Simulation summary

| crystal | space group | theory | ΔEf [eV/atom] |
|---|---|---|---|
| cubic Y₄O₅ | P4̄3m | DFT-r2SCAN | -3.33 |
| trigonal SnIrTeSe₆ | P312 | r2SCAN+rVV10 | -0.06 |